Simulation summary

| compound | case | functional | remark | result |
|---|---|---|---|---|
| the aqueous cleavage of the Si-Si bond of Si(OH)3-Si(SiH3)2GeH3 (a cluster model of SiGe) by OH⁻ | 3 further explicit waters, etchant at 1 mol/L, associative path | PBE0-D3(BJ)/SMD//B3LYP-D4 | this method missed its lab check; in ωB97M-V/SMD it lies below a neighboring minimum, so is no barrier from that side | free energy of the Si–Si cleavage transition state TS2 at 25 °C relative to the reactants at infinite separation 9.3 kJ/mol |
| aqueous reaction ZrF3-OSi(OH)3 + HCl (Zr–O cleavage, Zr silicate cluster model) | with 3 extra waters treated explicitly, 1 mol L⁻¹ preassembled etchant, metal first coordinates the incoming group | PBE0-D3(BJ)/SMD//B3LYP-D4 | this method missed its lab check; in ωB97M-V/SMD it lies below a neighboring minimum, so is no barrier from that side; includes the metal's uptake of water; the metal may hold too few waters; forms with a further bridge, which can be much lower, were left out | G(TS2) − G(separated reactants) for H transfer at 25 °C -51.2 kJ/mol |
| aqueous HF + H3O⁺ etch step on an oxidized Ti nitride surface (cluster TiF3-NHTi(OH)3, Ti-N bond broken) | with 3 extra waters treated explicitly, 1 mol L⁻¹ preassembled etchant, metal first coordinates the incoming group | ωB97M-V/C-PCM//B3LYP-D4 | this method missed its lab check; in ωB97M-V/SMD it lies below a neighboring minimum, so is no barrier from that side; includes the metal's uptake of water; the metal may hold too few waters; forms with a further bridge, which can be much lower, were left out | G(TS2) − G(separated reactants) for H transfer at 25 °C -88.3 kJ/mol |
| aqueous-phase scission of the silicon–germanium bond in Si(GeH3)(OH)2-GeH3 (a molecular model for SiGe) by the F⁻ ion | no extra explicit waters, [etchant] = 1 mol/L, by an associative mechanism | DLPNO-CCSD(T)/CBS//B3LYP-D4 plus ωB97M-V/SMD solvation | this method missed its lab check; in ωB97M-V/SMD it lies below a neighboring minimum, so is no barrier from that side; with so few waters the separated reactants lie too high, so the etchant seems too reactive | free energy of the second transition state (Si–Ge bond breaking) relative to the isolated reactants at 25 °C -61.8 kJ/mol |
| oxidation of SiF3-SiH3 (a cluster analogue of silicon) at its Si-Si linkage by H2O2 plus NH3 in aqueous media | 3 additional explicit water molecules, 1 M preassociated etchant, stepwise oxidation | DLPNO-CCSD(T)/CBS//B3LYP-D4 plus ωB97M-V/SMD solvation | this method missed its lab check; in ωB97M-V/SMD it lies below a neighboring minimum, so is no barrier from that side | G(TS2) − G(separated reactants) for H transfer at 25 °C 40.9 kJ/mol |
| Si-N bond breaking by H2O (NH3-assisted, aqueous, Si3N4 cluster model Si(NH2)F2-N(SiH3)2) | extra explicit waters: 3, etchant: 1 M, mechanism: associative | LC-ωPBE-D3(BJ)/SMD//B3LYP-D4 | this method missed its lab check; in ωB97M-V/SMD it lies below a neighboring minimum, so is no barrier from that side | G_rel of the 2nd TS (2 H transfers, T = 25 °C, zero at isolated reactants) 17.0 kJ/mol; ΔG (separated reactants → TS5, H transfer, T = 25 °C) -25.9 kJ/mol |
| the aqueous cleavage of the Hf-O bond of Hf(OH)3-OY(OH)2(H2O) (a cluster model of doped or mixed HfO2) by HF with H3O⁺ | 3 further explicit waters, etchant at 1 mol/L, its parts already together, a path on which the metal first binds the new group | PBE0-D3(BJ)/SMD//B3LYP-D4 | this method missed its lab check; in ωB97M-V/SMD it lies below a neighboring minimum, so is no barrier from that side; includes the metal's uptake of water; the metal may hold too few waters; forms with a further bridge, which can be much lower, were left out | G(TS2) − G(separated reactants) for H transfer at 25 °C -163.8 kJ/mol; Gibbs free energy of TS3 (Hf-O bond cleavage) relative to the separated reactants at 25 °C -166.2 kJ/mol |
| oxidation of the silicon model compound SiH(SiH3)2–H at the Si–H bond with HO2⁻ in water | stepwise oxidative pathway, 1 M etchant, 2 added explicit waters | ωB97M-V/C-PCM//B3LYP-D4 | this method missed its lab check; probably too high, as this functional overestimates saddles with a long O-O bond | G_rel of TS2 (H–O formation + Si–H scission + O–O scission + H transfer, 25 °C, zero at isolated reactants) 77.4 kJ/mol |
| the aqueous cleavage of the Si-Ge bond of Si(GeH3)(SiH3)(OH)-GeH3 (a cluster model of SiGe) by OH⁻ | 3 further explicit waters, etchant at 1 mol/L, associative path | ωB97M-V/SMD//B3LYP-D4 | this method missed its lab check; no saddle was found, so a constrained structure stands in for it | free energy of the second transition state (Si–Ge bond breaking) relative to the isolated reactants at 25 °C 4.1 kJ/mol |
| the aqueous cleavage of the In-O bond of [In(OH)3-OSi(OH)3]⁻ (a cluster model of a silicate of In) by H3PO4 | 3 further explicit waters, etchant at 1 mol/L, a path on which the metal first binds the new group | ωB97M-V/SMD//B3LYP-D4 | this method missed its lab check; in ωB97M-V/SMD it lies below a neighboring minimum, so is no barrier from that side; includes the metal's uptake of water; the metal may hold too few waters; forms with a further bridge, which can be much lower, were left out | G(TS2) − G(separated reactants) for H transfer at 25 °C -63.5 kJ/mol |
| H3PO4-assisted hydrolysis of the Ge–Ge bond in the germanium cluster model GeH(GeH3)(OH)-GeH3 in aqueous solution | adduct-free direct pathway, 1 M etchant, 3 added explicit waters | LC-ωPBE-D3(BJ)/SMD//B3LYP-D4 | this method missed its lab check; in ωB97M-V/SMD it lies below a neighboring minimum, so is no barrier from that side | G(TS2) − G(separated reactants) for H transfer at 25 °C 148.8 kJ/mol |
| the aqueous oxidation of the Si-C bond of Si(OH)2F-CH2SiH3 (a cluster model of SiC or SiCO) by peracetic acid | 3 further explicit waters, etchant at 1 mol/L, multistep oxidation | ωB97M-V/C-PCM//B3LYP-D4 | this method missed its lab check; probably too high, as this functional overestimates saddles with a long O-O bond | relative free energy of the second TS (reference: separated reactants), C–O bond forming as the Si–C and O–O bonds break, with transfer of H, 25 °C 157.6 kJ/mol |
| the aqueous oxidation of the Si-H bond of SiH(OH)2-H by peracetic acid | 3 further explicit waters, etchant at 1 mol/L, multistep oxidation | r2SCAN-D4/SMD//B3LYP-D4 | this method missed its lab check; in ωB97M-V/SMD it lies below a neighboring minimum, so is no barrier from that side | G_rel of the 2nd TS (2 H transfers, T = 25 °C, zero at isolated reactants) 44.5 kJ/mol |
| aqueous cleavage of the Si-Si bond of SiH3-SiH3 (a cluster model of silicon) by F⁻ | extra explicit waters: 4, etchant: 1 M, mechanism: associative | PBE0-D3(BJ)/SMD//B3LYP-D4 | this method missed its lab check; no saddle was found, so a constrained structure stands in for it | free energy of the Si–Si cleavage transition state TS2 at 25 °C relative to the reactants at infinite separation 88.3 kJ/mol; TS3 free energy referenced to the free reactants (Si-O bond making, 25 °C) 92.0 kJ/mol |
| the aqueous cleavage of the Si-H bond of Si(SiH3)F2-H (a cluster model of silicon) by OH⁻ with N(CH3)4⁺ | 3 further explicit waters, etchant at 1 mol/L, its parts already together, associative path | r2SCAN-D4/SMD//B3LYP-D4 | this method missed its lab check; no saddle was found, so a constrained structure stands in for it; in ωB97M-V/SMD it lies below a neighboring minimum, so is no barrier from that side | free energy of the second transition state (Si–H bond breaking) relative to the isolated reactants at 25 °C -8.5 kJ/mol |
| aqueous cleavage of the Si-C bond of SiH-CH2 at a corner of the cage Si4(CH2)6, whose other corners bear H (a cluster model of SiC) by acid hydrolysis with H3O⁺ | 3 additional explicit water molecules, 1 M etchant, dissociative pathway | ωB97M-V/SMD//B3LYP-D4 | this method missed its lab check; in ωB97M-V/SMD it lies below a neighboring minimum, so is no barrier from that side; probably too high, as the hydronium must stay beside the bond | Gibbs energy of the second transition state relative to the separated reactants (Si-C breaks, 25 °C) 160.4 kJ/mol |
| Si–Si bond scission in Si(SiH3)2F-SiH3 (Si cluster model) by aqueous F⁻ in the presence of NH4⁺ | 3 extra explicit H2O, [preassociated etchant] = 1 M, associative mechanism | ωB97M-V/SMD//B3LYP-D4 | this method missed its lab check; no saddle was found, so a constrained structure stands in for it | free energy of the Si–Si cleavage transition state TS2 at 25 °C relative to the reactants at infinite separation 71.4 kJ/mol |
| Si nitride Si-N bond cleavage by HF2⁻ (Si(OH)3-NHSi(NH2)3 cluster, aqueous phase) | extra explicit waters: 3, etchant: 1 M, mechanism: associative | r2SCAN-D4/SMD//B3LYP-D4 | this method missed its lab check; the vibrations don't confirm a saddle | free energy of the second transition state (Si–N bond breaking) relative to the isolated reactants at 25 °C -0.8 kJ/mol |
| acid hydrolysis of the Si–N bond in the silicon nitride cluster model Si(OH)3-NHSiH3 by H3O⁺ in aqueous solution | extra explicit waters: 4, etchant: 1 M, mechanism: associative | ωB97M-V/SMD//B3LYP-D4 | this method missed its lab check; in ωB97M-V/SMD it lies below a neighboring minimum, so is no barrier from that side | G(TS2) − G(separated reactants) for H transfer at 25 °C 22.2 kJ/mol |
| silicon nitride wet-etch step in which H2O cleaves the Si-N bond of the model cluster Si(OH)3-NHSiH3 in aqueous solution | pure water, 4 explicit water molecules added, via the associative pathway | ωB97M-V/C-PCM//B3LYP-D4 | this method missed its lab check; in ωB97M-V/SMD it lies below a neighboring minimum, so is no barrier from that side | G(TS2) − G(separated reactants) for H transfer at 25 °C 88.9 kJ/mol; Gibbs free energy of TS3 (2 H transfers) relative to the separated reactants at 25 °C 84.4 kJ/mol |
| Si(OH)3-H + H3O⁺(aq) (acid hydrolysis, Si–H cleavage) | extra explicit waters: 3, etchant: 1 M, mechanism: associative | LC-ωPBE-D3(BJ)/SMD//B3LYP-D4 | this method missed its lab check; in ωB97M-V/SMD it lies below a neighboring minimum, so is no barrier from that side; a structure keeps a stray imaginary mode; probably too high, as the hydronium must stay beside the bond | G(TS2) − G(separated reactants) for H transfer at 25 °C 65.2 kJ/mol |
| aqueous cleavage of the Si-N bond of Si(SiH3)(NH2)2-NHSiH3 (a cluster model of silicon-rich nitride) by HF with H3O⁺ | 3 extra explicit H2O, [preassociated etchant] = 1 M, associative mechanism | ωB97M-V/SMD//B3LYP-D4 | this method missed its lab check; in ωB97M-V/SMD it lies below a neighboring minimum, so is no barrier from that side | G_rel of the 2nd TS (2 H transfers, T = 25 °C, zero at isolated reactants) -38.7 kJ/mol |
| aqueous oxidation of the Si-Sb bond of SiH2(OH)-SbH2 (a cluster model of antimony-doped silicon) by H2O2 with NH3 | 3 additional explicit water molecules, 1 M preassociated etchant, stepwise oxidation | r2SCAN-D4/SMD//B3LYP-D4 | this method missed its lab check; in ωB97M-V/SMD it lies below a neighboring minimum, so is no barrier from that side | free energy of the second transition state (Si–Sb bond breaking) relative to the isolated reactants at 25 °C 28.1 kJ/mol |
| the aqueous cleavage of the Si-O bond of Si(OH)3-OGe(OH)3 (a cluster model of SiGe's oxide) by H2F3⁻ | 3 further explicit waters, etchant at 1 mol/L, associative path | r2SCAN-D4/SMD//B3LYP-D4 | this method missed its lab check; in ωB97M-V/SMD it lies below a neighboring minimum, so is no barrier from that side | G(TS2) − G(separated reactants) for H transfer at 25 °C -0.6 kJ/mol; Gibbs energy of the third activated complex (breaking of the Si-O bond and transfer of H) minus that of the separated reactants at 25 °C 6.6 kJ/mol |
| wet-etch step in which acid hydrolysis with H3O⁺(aq) breaks the B-O bond of B(OH)2-OSi(OH)3 (model cluster for borosilicate glass) | extra explicit waters: 2, etchant: 1 M, mechanism: associative | PBE0-D3(BJ)/SMD//B3LYP-D4 | this method missed its lab check; in ωB97M-V/SMD it lies below a neighboring minimum, so is no barrier from that side; a structure keeps a stray imaginary mode; probably too high, as the hydronium must stay beside the bond | G(TS2) − G(separated reactants) for H transfer at 25 °C 59.5 kJ/mol |
| Si–N bond cleavage in Si(OH)3-N(CH3)SiH3 (a cluster model of SiCN) by H3PO4 in aqueous solution | extra explicit waters: 3, etchant: 1 M, mechanism: associative | r2SCAN-D4/SMD//B3LYP-D4 | this method missed its lab check; a structure keeps a stray imaginary mode | free energy of the second transition state (Si–N bond breaking) relative to the isolated reactants at 25 °C 5.9 kJ/mol |
| aqueous cleavage of the Ge-Si bond of GeH2-Si on an edge of a ten-atom cage cut from silicon and capped with H, as on a (100) face, with Si elsewhere (a cluster model of SiGe) by water | 3 additional explicit water molecules, pure water, direct pathway without an adduct | LC-ωPBE-D3(BJ)/SMD//B3LYP-D4 | this method missed its lab check; in ωB97M-V/SMD it lies below a neighboring minimum, so is no barrier from that side | G(TS2) − G(separated reactants) for H transfer at 25 °C 170.5 kJ/mol |